First-principles data

Formula & Case & Functional & Remark & Bader atomic charge of the Ru atom taking part in the reaction, at the transition state [e] & Bader atomic charge of the C atom taking part in the reaction, at the transition state [e] & Bader atomic charge of the H atom taking part in the reaction, at the transition state [e] \\
\hline
pristine Ru(0001) & reaction Ru(EtCp)(dmpd) → C14H19Ru* + H* (by C-H scission; Ru(EtCp)(dmpd) = (2,4-dimethylpentadienyl)(ethylcyclopentadienyl)ruthenium) at a full inhibitor layer of (dimethylamino)trimethylsilane (bound by SiMe3(NMe2) → SiC5H14N* + ½ H2; 1.9 per nm²), less one molecule per cell,, 1.57 nm² cell & r²SCAN+rVV10 & an unconfirmed saddle & 0.06 & -0.29 & -0.01 \\